First-principles data

compound & symmetry & functional & remark & result \\
\hline
CaGePRh$_2$ & No. 107 & optB88-vdW & - & electronic density of states near the Fermi level (within about 0.2 eV) 0.559 states/eV per atom \\
ordered Zr$_{0.5}$Ti$_{0.5}$Al$_3$ & No. 123 & DFT-HSE06 & doubtful & electronic density of states near the Fermi level (within about 0.2 eV) 0.517 states/eV per atom \\
AlAuSr$_2$ & No. 160 & DFT-r2SCAN & - & electronic density of states near the Fermi level (within about 0.2 eV) 0.794 states/eV per atom; ⟨v$_F$⟩ 3.931 10⁵ m/s; direction-averaged ω$_p$ 3.568 eV; bare in-plane plasma frequency ω$_p$,ab 3.846 eV; ρ$_{0λ}$ averaged over transport directions 20.23 10⁻¹⁶ Ω m²; in-plane ρλ product 18.76 10⁻¹⁶ Ω m² \\
Ca$_2$NSbZn & No. 123 & DFT-HSE06 & - & electronic density of states near the Fermi level (within about 0.2 eV) 0.060 states/eV per atom; G$_H$ 50.08 GPa; VRH Young's modulus 121.0 GPa; elastic stiffness coefficient c$_{11}$ 126.4 GPa; elastic stiffness coefficient c$_{12}$ 18.07 GPa; elastic stiffness coefficient c$_{13}$ 50.91 GPa \\